{"formula": "In3Al2As5", "sg": "C2/m", "xc": "PET-OMat-S (machine-learned potential)", "remark": "without LO-TO splitting", "highest phonon wavenumber at q = 0 (without LO–TO splitting) [cm-1]": 212}
{"formula": "CrMo3C2N2", "sg": "P3m1", "xc": "HISS+SOC", "average volume per atom [Å3/atom]": 9.3}
{"formula": "Pb2ZnPt2", "sg": "No. 164", "xc": "DFT (PBEsol)", "average volume per atom [Å3/atom]": 21.4}
{"formula": "Cu2AgRu", "sg": "No. 10", "case": "(001) in-plane biaxial strain of +1.2%", "xc": "DFT (r2SCAN)", "density of states within about 0.2 eV of the Fermi energy [states/eV per atom]": 0.430, "⟨vF⟩ [10⁵ m/s]": 5.114, "strain energy [meV/atom]": 4.300, "avg. in-plane stress (+ = tension) [GPa]": 4.139}